Q: What does r2SCAN+rVV10 give for orthorhombic Ba$_2$AuAs [Cmcm]?
A: The density is 6.23 g/cm³, the energy above competing phases is 141 meV/atom, the cohesive energy is 3.84 eV/atom and the states at Fermi level is 0.43 per eV per atom.

Q: What does DFT (r2SCAN) give for MgZnNb2N4 [R3m]?
A: The density is 6.33 g/cm³, the cohesive energy is 5.30 eV/atom and the states at Fermi level is 0.377 per eV per atom.

Task: estimate the DFT (r2SCAN) result for Pa2CBi [R-3m].
Answer: density 13.08 g/cm³, energy above competing phases 42 meV/atom, cohesive energy 6.06 eV/atom and states at Fermi level 1.22 per eV per atom

Q: What does r2SCAN+U give for orthorhombic Mn$_2$InO$_5$ [Pbam]?
A: The density is 5.89 g/cm³ and the energy above competing phases is 6 meV/atom.